Simulation summary

When B₅As₃Sb₂ in C2 is calculated with HISS, the calculated minimum direct band gap is 2.805 eV and the mh* (harmonic average over directions) is 0.225 mₑ.

When the (100) facet of WUC₂ in Pnma (d_slab = 11.2 Å) is calculated with DFT-HSE06, the DOS within ~0.2 eV of EF is 0.366 states/eV per atom.